First-principles data

r²SCAN run on Y3O4Br (P4/mmm) finished: computed smallest direct gap = 2.503 eV
PBEsol run on alpha-LiIO3 finished: computed smallest direct gap = 3.516 eV
vdW-DF3-opt2 run on triclinic C6F8O4 (P-1, no. 2), at 6 GPa finished: computed smallest direct gap = 3.015 eV
r²SCANh run on monoclinic HgHO (C2/m, no. 12) finished: computed smallest direct gap = 0.681 eV